With r²SCAN, we obtain for Hf3Ta2Co2 (C2/m) a min. Hf–1NN distance of 2.536 Å and a longest Hf–X distance (X = first-shell neighbor) of 3.312 Å.
With r²SCAN, we obtain for HfTa2TiO8 (P2/m) a min. Hf–1NN distance of 2.057 Å and a longest Hf–X distance (X = first-shell neighbor) of 2.093 Å.